Simulation summary

## CaO₂ (space group I4/mmm)
PBEsol results
V/N: 11.8 Å³/atom

## NiTi (space group P21/m)
r²SCAN results
remark: doubtful
theoretical band gap: 0.00 eV
observed: band gap = 0 eV (martensite, metallic, no gap)

## MgNbFeCo (space group P4/nmm), superlattice with a 1 + 1 repeat
PBEsol results
N(E) within ~0.4 eV of EF: 0.508 states/eV per atom

## BeCu2SiSe4 (space group Amm2)
AM05 results
N(E) within ~0.4 eV of EF: 0.197 states/eV per atom

## BaZrAs₂ (space group P6₃/mmc)
PBEsol results
ΔHf: -1.14 eV atom⁻¹

## Au₃GaTe₄ (space group I4̄2m)
r²SCAN results
N(E) within ~0.4 eV of EF: 0.476 states/eV per atom

## Nb6AlSb (space group Pm-3), 1 + 1 superlattice
OFR2 results
N(E) within ~0.4 eV of EF: 1.089 states/eV per atom

## TaMo₃ (space group Fm3̄m)
OFR2 results
remark: doubtful: it includes the strain energy of another functional's geometry
ΔHf: -0.11 eV atom⁻¹